DFT results

Ti2AlN (P63/mmc), Li substituting for Al, 1 in 8 / DFT (r2SCAN) / DOS near E_F (about ±0.4 eV): 0.467 states/eV per atom
MgZr2Pd9 (P4/mmm), neutral Zr vacancy, 24-atom cell / r2SCAN+SOC / DOS near E_F (about ±0.4 eV): 0.744 states/eV per atom
NiPd6Mn (P4/mmm), iron dopant on a nickel site, substituted fraction x = 1/4 / DFT (LDA) / DOS near E_F (about ±0.4 eV): 1.300 states/eV per atom / DOS spin polarization near E_F: -14.30 % / net μ_spin per cell: 26.08 μ_B / maximum local spin moment: 3.835 μ_B
Ni2HfSi2 (I4/mmm), germanium dopant on a nickel site, substituted fraction x = 1/10 / r2SCAN+rVV10 / DOS near E_F (about ±0.4 eV): 0.380 states/eV per atom
Ba5Au2Ga (Fmmm), Cu substituting for Au, 1 in 8 / vdW-DF-C09 / DOS near E_F (about ±0.4 eV): 0.942 states/eV per atom
MoNbTa4C3 (P3m1), neutral vacant tantalum site (site 1 of 4), 36 atoms per supercell / hybrid DFT (HSE06) / DOS near E_F (about ±0.4 eV): 0.266 states/eV per atom
CoSn2 (I4/mcm), Pb substituting for Sn, 1 in 16 / DFT (LDA) / DOS near E_F (about ±0.4 eV): 0.587 states/eV per atom
Ca5Y3S8 (R-3m), neutral Y vacancy, 32-atom cell / HSEsol / DOS near E_F (about ±0.4 eV): 0.180 states/eV per atom